DFT results

compound & space group & system & theory & remark & result & measured \\
\hline
Ta$_{2}$AsP & Imm2, #44 & - & r²SCAN & - & DOS within ~0.4 eV of E$_{F}$ 0.178 states/eV per atom & - \\
Sc$_{5}$InN$_{6}$ & P$\bar{3}$m1, #164 & - & PBEsol & - & unit cell dimension a 3.192 Å; lattice parameter c 15.53 Å & - \\
(100)-oriented LaZnSbO surface & P4/nmm, #129 & slab thickness = 8.4 Å & HSEsol & - & calculated bandgap energy 1.18 eV & - \\
(010)-oriented SnPbSi$_{3}$CGe$_{4}$ surface & Cm, #8 & slab thickness = 5.8 Å & PBE & - & nearest-neighbor distance averaged over all atoms 2.297 Å; slab thickness between the outermost nuclei 4.557 Å; shortest interatomic distance d$_{min}$ 1.781 Å & - \\
Ni2Cu3 & Immm & (001) surface, 19.0 Å film & EAM (force field) & - & γ$_{surf}$ 2.91 J m-2 & - \\
(10$\bar{1}$0)-oriented wurtzite ZnS surface & P6$_{3}$mc, #186 & slab thickness = 16.7 Å & PBEsol & - & VBM depth below vacuum 6.05 eV & ZnS (phase not stated): ionisation energy 7.5 eV \\
MoGeSi & I4mm, #107 & - & SevenNet-0 (machine-learned potential) & - & incompressibility 190 GPa & - \\
TaP & P-6m2 & (11-20) surface, 6.6 Å film & PBE & doubtful & DOS within ~0.2 eV of E$_{F}$ 0.287 states/eV per atom & - \\